Calculated properties

Within DFT (r2SCAN), GaPbO3 (P-31m) (on the lattice of AlPbO3) is found to have an average distance from each atom to its closest neighbor of 1.969 Å and an average nearest-neighbor distance at the 6-coordinate Ga site of 1.945 Å.

Within DFT (r2SCAN), Ba2Cd2O2SeTe (P3m1, No. 156) (in the unit cell of Ba2Zn2O2SeTe) is found to have an average distance from each atom to its closest neighbor of 2.354 Å and a mean first-shell distance ⟨R⟩ for the Cd site of 2.100 Å.

Ir3Sc (Pm-3m, No. 221) (in the unit cell of TiIr3) was studied in DFT (r2SCAN), where its average distance from each atom to its closest neighbor equals 2.723 Å and its average nearest-neighbor distance at the 12-coordinate Sc site equals 2.723 Å.

Within hybrid DFT (HSE06), Pb3CdSnS5 (R3m) (+1% uniaxial strain along [0001], other dimensions held) is found to have an average distance from each atom to its closest neighbor of 2.896 Å, a min. Sn–1NN distance of 2.901 Å and a longest Sn bond length in the first coordination shell of 2.926 Å.